Computed values

Formula  Space group  System  Method  Remark  net magnetization [μB per atom]
Pb₂NiO₃F  P4/nmm  -  LDA  -  0.00
TaFe  Pm-3m  uudd state  HSE06  -  0.00
NdOAt  P4/nmm  -  MS0  -  1.00
Cr4AlN3  P63/mmc  -  BLYP  -  1.05
Fe4Ag3Pt2  Imm2  on the lattice of Fe4Ni3Pt2  r2SCAN  -  1.34
La2FeCoO6  R-3  -1.5% uniaxial strain along [0001]  B3PW91  -  0.50
TiMnTe4  C2/m  at 8 GPa  r2SCAN+SOC  -  0.56
Fe₂CoNi₅  Pmmm  uniaxial [001] strain of +1.2%  PBEsol  -  1.28
W₅Ta₄Co  P4/mmm  -  PBEsol  -  0.15
Mn2Co4AlGe  R-3m  -  optB88-vdW  -  1.13
ZrCr₂Pd₉  P4/mmm  -  PBEsol  -  0.47
MgFeIr₂  Fm-3m  -  HSE06  -  1.06
TiCo₂  Cmmm  -  r2SCAN  doubtful  0.36
C4H12Br4CuN2  C2/c  at 9 GPa  r2SCAN+D3(BJ)  -  0.04
Cr₅NiSe₈  P2/m  lattice parameters set to Cr₅NiS₈ values  PBEsol  -  0.49
MnFe4Pt3  Pm  +2% biaxial strain in the (001) plane  BLYP  -  0.00
CaV₂O₄  Fd-3m  -  HSE06  -  0.57
In₃Y₄Fe₂  P2/m  -  r2SCAN+SOC  -  0.34
RuNi₆Cu  P4/mmm  -  HSE06  -  0.84
CrAsSe  Pca21  spins parallel  PBEsol+SOC  -  1.00
Sr2HfIrO6  C2/m  -  PBEsol+SOC  -  0.00
RbNiF₆  R-3m  lattice parameters set to RbPdF₆ values  PBEsol  -  0.12
murdochite-type Mg₆MnO₈  -  uniaxial [001] strain of -1%  vdW-DF-C09  -  0.20
FeAlSn  I4mm  biaxial ε_∥ = +0.75%, (001) plane  PBEsol  -  0.33
Co2AgCu3Al2  R3m  -  optB88-vdW  -  0.14
Co₃Ni₂Cu₂  R3m  at 9 GPa  PBEsol  -  0.82
C₄H₁₂I₂CuN₂₀  P4nc  -  rVV10  -  0.03
Mo₂Zr₂S₅Te₃  P3m1  lattice parameters set to Mo₂W₂S₅Te₃ values  HISS  -  0.07
kaliochalcite (KH₃Cu₂S₂O₁₀)  -  -  B3PW91  -  0.11
Eu₂H₃Cl  P-3m1  -  PBEsol  -  2.33
RuFe₂AlC  P4/mmm  -  optPBE-vdW  -  0.59
FeIr₆Cu  P4/mmm  -  PBEsol  -  0.36